SrSnTeO6 (P312) was studied in r2SCAN, where its length of lattice vector a equals 5.323 angstrom, its c-axis length equals 5.366 angstrom, its ρ_calc equals 5.422 g/cm^3 and its average distance from each atom to its closest neighbor equals 2.019 angstrom. Within r²SCAN+SOC, CdHfNbC (P2/m) is found to have an electronic density of states near the Fermi level (within about 0.2 eV) of 0.505 states/eV per atom. Pb2RuTaO6 (P4/mmm) (at a pressure of 5 GPa) was studied in SevenNet-0 (machine-learned potential), where its volume per atom equals 13.0 Å³ per atom. Within PBEsol, Ta7Cr (I4/mmm) is found to have an electronic density of states near the Fermi level (within about 0.2 eV) of 1.229 states/eV per atom, a Hill-averaged shear modulus G_H of 64.49 GPa, an E_Hill of 175.5 GPa, a second-order elastic constant C11 of 294.3 GPa, a second-order elastic constant C12 of 173.8 GPa and a second-order elastic constant C13 of 164.6 GPa.